Task: estimate the DFT (r2SCAN) result for the Hf_V defect (site 1 of 3) in pentavanadium octasulfide (C2/m) (1-in-10 replacement).
Answer: total magnetic moment per cell 17 Bohr magnetons and largest atomic spin magnetic moment 1.976 Bohr magnetons

Task: estimate the r2SCAN+rVV10 result for the V_Cl[0] defect (3-fold site) in Y2NCl3 (Pbcn) (cell size N_atoms = 24).
Answer: total magnetic moment per cell 1 Bohr magnetons and largest atomic spin magnetic moment 0.074 Bohr magnetons

Q: What does WC give for the Ni_Cl[0] defect in KNiRhCl6 (P312) (cell size N_atoms = 27)?
A: The total magnetic moment per cell is 7 Bohr magnetons and the largest atomic spin magnetic moment is 1.416 Bohr magnetons.

Task: estimate the DFT-LDA result for La substituting for Y in Y2MnS4 (I41/amd) (1 in 8).
Answer: total magnetic moment per cell 20 Bohr magnetons and largest atomic spin magnetic moment 4.677 Bohr magnetons